First-principles data

| crystal | symmetry | system | method | remark | result |
|---|---|---|---|---|---|
| 3C-silicon carbide | F-43m, No. 216 | Ga replacing C, +1 charge state with 2 unpaired e⁻, excluding scattering by free carriers | HSE06 (partly with r2SCAN force constants) + T-matrix and Boltzmann transport | the same calculation in r2SCAN missed its lab check on dopants that give free carriers; the defect's scattering is probably a little low; leaves out scattering by the defect's spin or reorientation; may not be converged in the phonon mesh; rough, as its electronic state depends on the k-points | threshold defect concentration (10% decrease in lattice thermal conductivity κ_lat, 300 K) 1.1e+18 per cm³; threshold defect concentration (50% decrease in lattice thermal conductivity κ_lat, 300 K) 2.9e+19 per cm³ |
| isolated Ti adatom on Pt(100) | - | - | transition-state theory on r2SCAN+rVV10 | this method missed its lab check on barriers; the adatom is metastable, as it's lower once it enters or rearranges the surface; the prefactor is assumed, and may be tenfold off | adatom-surface atom exchange rate per path at 25 °C 2600 s⁻¹; adatom-surface atom exchange rate per path at 100 °C 180000 s⁻¹; adatom-surface atom exchange rate per path at 250 °C 2.3e+07 s⁻¹; adatom-surface atom exchange rate per path at 400 °C 3.3e+08 s⁻¹ |
| interstitial H in amorphous In-Ti oxide (In:Ti = 5:1) | - | 155-atom sample no. 2 | r2SCAN + transition-state theory | a learned potential made the glass; the activation energy is too high, to judge by measurements on In-Ga-Zn oxides | log10 of the defect diffusion coefficient in cm²/s for charge state +1 at 100 °C -19.7; log10 of the defect diffusion coefficient in cm²/s for charge state +1 at 200 °C -15.5; log10 of the defect diffusion coefficient in cm²/s for charge state +1 at 300 °C -12.9; log10 of the defect diffusion coefficient in cm²/s for charge state +1 at 400 °C -10.9 |
| Ga-Zn-O in the amorphous phase (Ga:Zn at. ratio 2:1) | - | O atom (bonded to 1 Ga and 2 Zn; 3.77 Å from the defect) at interstitial H (charge -1; as a hydroxyl; nearest metals Ga at 2.2 Å, Ga at 2.2 Å, Zn at 2.4 Å, Ga at 2.9 Å and Ga at 3.1 Å) | DFT-r2SCAN | not checked against measurements; a learned potential made the glass; metals trap two of the electrons; without the cell's charged background, about 0.2 eV higher per unit of positive charge; with the core hole its sign may differ | initial-state ΔBE(O 1s) vs. the O mean in the defect-free film -1.13 eV; initial-state O 1s core-level binding energy shift relative to the same atom in the defect-free structure -0.03 eV |
| Ga-Zn-O in the amorphous phase (Ga:Zn at. ratio 1:5) | - | Zn atom (bonded to 4 O; 3.44 Å from the defect) at interstitial H (charge -1; as H on metal; nearest metals Zn at 1.7 Å, Zn at 1.8 Å, Zn at 2.8 Å, Zn at 3.3 Å and Zn at 3.4 Å) | DFT-r2SCAN | such values missed their lab check; a learned potential made the glass; usually not the lowest form at this charge | ⁶⁷Zn quadrupole coupling constant (C_Q) 29.3 MHz; EFG tensor asymmetry 0.29 |
| InGaZnO4 (R3m) with Ce on 6.25% of the Ga sites (7.7×10²⁰ cm⁻³) | - | crystal with Ga and Zn in separate layers, periodic array of neutral dopants, at the undoped r2SCAN lattice, no spin-orbit coupling | LAK on r2SCAN geometries | not checked against measurements; its carriers are neither clearly free nor bound | mean energy of the minority-spin Ce f level in the conduction band (above the valence band edge) 4.35 eV; bottom of the minority-spin Ce f level in the conduction band (above the valence band edge) 4.08 eV; top of the minority-spin Ce f level in the conduction band (above the valence band edge) 5.10 eV; filling of the minority-spin Ce f level in the conduction band 0.0 %; share on Ce of the minority-spin Ce f level in the conduction band 86 % |
| zinc-blende indium(III) phosphide | - | O replacing P paired with interstitial H, charge +1, spin 1/2, about C3v symmetry, nucleus: In with 1 O at 2.39 Å, 3 P at 2.52 to 2.55 Å and 1 H at 2.70 Å, 2.7 Å from the atom with the most spin, mean of 3 alike | DD-PBE0 on HSE06 geometries | this charge is never the stable one; the isotropic part lacks core polarization | ¹¹⁵In isotropic hyperfine constant 43.8 MHz; axial component of the ¹¹⁵In hyperfine tensor, (A∥ − a_iso)/2 11.6 MHz |
| clean rutile SnO2(110) slab | - | ordered monolayer of the carboxylic acid C8H8O2 (R-COOH → RCOO* + H*, R = benzyl, H* on a surface anion) | r2SCAN+rVV10 on rev-vdW-DF2 geometries | not checked against measurements; sensitive to the slab's thickness; a small difference, which magnifies errors; at one density or more, not every molecule is bonded to the surface; at one density or more, protons moved, so the layer isn't quite the equation's product | reaction energy per additional molecule as coverage goes from 3.11 to 4.66 nm⁻² (negative if favourable) -1.0 eV |
| α-cristobalite SiO2(101) with a single-silanol density of 4.9 nm⁻² | - | band of the O-H stretch of hydrogen-bonded OH bonded to Si (one mode per cell) at the reacting site before the step O-HfCl3* + tBuOH → O-HfCl2(OtBu)* + HCl (earlier: HfCl4 binds at O-H and loses Cl as HCl), 1.6 nm² surface cell | DFT-PBEsol | not checked against measurements; rough, from few k-points | infrared intensity per cell, sum of the two in-plane polarizations 770 km/mol |
| (01-12) InF3 | - | reaction In(dmae)* + 2 F* → In vacancy + InF2(dmae)(g) (dmae = 2-dimethylaminoethoxide) at a top In atom (originally bonded to 6 F), 1.17 nm² supercell | rev-vdW-DF2//r2SCAN+rVV10 | not checked against measurements | energy cost of releasing the etch product from the surface into the gas phase 4.28 eV |
| gaseous ZnCl2(NHMe2) | - | name: dichloro(dimethylamine)zinc | binary-encounter-Bethe (BEB) theory on Hartree-Fock orbitals with an ωB97M-V threshold | this method missed its lab check | peak total electron-impact ionisation cross-section 16.6 Å² |
| IrSi | Pnma | cleavage on the (010) plane, MnP-type structure, axes b < a < c, cut between atomic planes 1.63 Å apart, with Ir and Si outermost on both sides | DFT-r2SCAN | not checked against measurements; r2SCAN probably overstates the clean faces' magnetism | relaxed work of separation W_sep in the 1×1 surface cell (both surfaces combined) 4.13 J m-2; rigid W_sep (both faces together, unrelaxed) 4.67 J m-2; σ_max of the rigid traction–separation curve 29.9 GPa; crack opening at the maximum of the traction–separation curve 0.7 angstrom; ideal work of separation per severed bond (no relaxation) 1.01 eV |